{"formula": "triclinic SnNi3Cu2S6", "sg": "P1, #1", "xc": "DFT-r2SCAN", "ΔEf [eV/atom]": -0.4}
{"formula": "AgIrP2Se6", "sg": "P-31c", "xc": "r2SCAN+rVV10", "ΔEf [eV/atom]": -0.2}
{"formula": "cubic Fe2MnS4", "sg": "Fd-3m, #227", "xc": "DFT-r2SCAN", "ΔEf [eV/atom]": -0.7}
{"formula": "rhombohedral Mg3SbO6", "sg": "R3, #146", "xc": "DFT-PBE", "ΔEf [eV/atom]": -2.0}